| formula | symmetry | case | theory | result |
|---|---|---|---|---|
| Co3CuSe4S4 | C2/m | - | r²SCAN | a 9.787 angstrom; b-axis length 6.923 angstrom; c 7.700 angstrom; theoretical density 5.530 g/cm³; average nearest-neighbor distance 2.278 angstrom; β (conventional cell) 128.0 ° |
| intermetallic MoPt4Ni3 | I4/mmm, No. 139 | at 3 gigapascals | PBEsol | electronic DOS in a window of about ±0.2 eV centered on the Fermi energy 1.331 states/eV per atom |